WC (space group P-6m2), dissolved Sb, rich limits set by the pure elements or spontaneous vacancies, ignoring other compounds | DFT (r2SCAN) (remark: not checked against measurements) | activation energy for interstitial diffusion at equilibrium under W-rich conditions, referenced to the most stable site: 11.10 eV | activation energy for interstitial diffusion at equilibrium under C-rich conditions, referenced to the most stable site: 11.56 eV
TaN (tantalum nitride) (space group P6̄2m), solute Au atoms, rich limits from the elemental reference phases or the onset of spontaneous vacancy formation, neglecting secondary compound phases | DFT (r2SCAN) (remark: not checked against measurements; may not be converged with the cell's size; this route is in doubt) | activation energy for interstitial diffusion at equilibrium under Ta-rich conditions, referenced to the most stable site: 7.76 eV | activation energy for interstitial diffusion at equilibrium under N-rich conditions, referenced to the most stable site: 10.46 eV
RuSi (space group Pm-3m), dissolved V, rich limits set by the pure elements or spontaneous vacancies, ignoring other compounds | PBEsol on r2SCAN geometries (remark: not checked against measurements; the lone guest isn't fully relaxed; this route is in doubt) | activation energy for interstitial diffusion at equilibrium under Ru-rich conditions, referenced to the most stable site: 7.20 eV | activation energy for interstitial diffusion at equilibrium under Si-rich conditions, referenced to the most stable site: 7.53 eV
HfC (hafnium carbide) (space group Fm3̄m), solute Al atoms, rich limits from the elemental reference phases or the onset of spontaneous vacancy formation, neglecting secondary compound phases | optB86b-vdW on r2SCAN geometries (remark: not checked against measurements) | activation energy for interstitial diffusion at equilibrium under Hf-rich conditions, referenced to the most stable site: 5.14 eV | activation energy for interstitial diffusion at equilibrium under C-rich conditions, referenced to the most stable site: 6.56 eV